* fcc Ir(311) surface, 3.5 Å thin film: hybrid DFT (HSE06) work function φ 5.1 eV; vs experiment: Ir (Fm-3m): work function = 5.27 eV (thermionic)
* Ba4SiGe (space group R-3m), (11-20) surface, 13.9 Å film: vdW-DF3-opt1 work function φ 2.7 eV
* NbMo4Cr intermetallic (space group P4/mmm, tetragonal), (101) facet, 11.8 Å thin film: hybrid DFT (HSE06) work function φ 3.7 eV
* Sc2RuAl3 intermetallic (space group P63/mmc, hexagonal), (10-10) facet, 13.7 Å thin film: hybrid DFT (HSE06) work function φ 3.5 eV
* Nb2CoAl3 (space group P63/mmc), (10-10) surface, 4.4 Å film: DFT (r2SCAN) work function φ 4.1 eV
* Al2Cu intermetallic, (010) slab, ~8 Å thick ({110} of the parent cubic lattice), outermost Cu replaced by Ru: DFT (LDA) work function φ 4.5 eV
* Ti4NiZn intermetallic (space group P4/mmm, tetragonal), (101) facet, 11.4 Å thin film: hybrid DFT (HSE06) work function φ 3.1 eV
* ScNiSn intermetallic (space group F-43m, cubic), (110) facet, 6.5 Å thin film: DFT (LDA) work function φ 3.7 eV